We ran hybrid DFT (HSE06) on V_N near the Al2SiO5/GaN(0001) interface (d = 1.5 Å from interface 1 into GaN, (0001) Ga-face of GaN abutting Al2SiO5, NN: 4 Ga) (remark: one site in one model; this method missed its lab check) and found that its A_iso(69Ga) of the atom with the highest spin population, q = 0 is 1238.0 MHz.